First-principles data

B19 WIr (ε_biax = +0.8% in the (001) plane) was studied in hybrid DFT (HSE06), where its density of electronic states g(E) within roughly 0.2 eV on either side of the Fermi level equals 0.487 states/eV per atom, its average electron speed at the Fermi level equals 6.409 10⁵ m/s, its E_strained − E_unstrained equals 4.784 meV/atom and its average in-plane normal stress (+ tensile, − compressive) equals 6.441 GPa.
Zn3NF3 (Pm-3m) was studied in DFT (r2SCAN), where its formation energy per atom equals -1.67 eV per atom.
Within DFT (PBEsol), HfZrNbN3 (P-6m2) is found to have a lowest Γ-point phonon frequency excluding acoustic modes (imaginary reported as negative) of 68.99 1/cm, a 300 K lattice-scattering resistivity in the basal plane of 69.23 uOhm cm, a ρc (phonon-limited, 300 K) of 22.15 uOhm cm, an electron-phonon coupling parameter of 0.530 and a 300 K electron mean free path of 3.765 nm.
Within PET-MAD-S 1.6 (machine-learned potential), Sn2F3Br (Cmcm) is found to have an average volume per atom of 21.3 Å^3/atom.
scandium tantalate (Cmmm) was studied in HISS, where its theoretical smallest direct gap equals 5.098 eV, its hole effective mass (harmonic mean over directions) equals 1.830 m_0, its G_VRH equals 110.5 GPa, its Young's modulus (Voigt–Reuss–Hill average) equals 283.9 GPa, its Poisson's ratio from the Hill-averaged bulk and shear moduli equals 0.285 and its polycrystalline P-wave velocity equals 7.327 km s⁻¹.
Cd2MnO3 (P63mc) was studied in HISS (remark: not the ground state; doubtful), where its theoretical E_gap equals 0.89 eV.
Within revPBE0, Sc3InN4 (Pmmm) is found to have a theoretical E_gap of 2.54 eV.
Within hybrid DFT (HSE06), Cs2MoOBr5 (I4mm) (+1.5% biaxial strain in the (001) plane) is found to have a net spin moment of 0.11 Bohr magnetons per atom.
Within PET-MAD-S 1.6 (machine-learned potential), Ag2Ga2STe3 (C2) (pressurized to 3 GPa) is found to have an average volume per atom of 26.3 Å^3/atom.
Te2AsPSe (C2/m) was studied in r2SCAN+D3(BJ), where its mass per unit volume equals 5.744 g/cm^3, its mean nearest-neighbour (NN) spacing equals 2.712 Å, its lattice parameter along the a axis equals 19.60 Å, its lattice parameter b equals 3.878 Å, its lattice constant c equals 6.737 Å and its ∠(a, c) of the conventional cell equals 96.56 degrees.
InGa2AlAs2P2 (P2) was studied in HSE12, where its theoretical E_gap equals 2.00 eV.
Zr3TaCN3 (Amm2) was studied in HSE12s+SOC, where its theoretical E_gap equals 0.00 eV.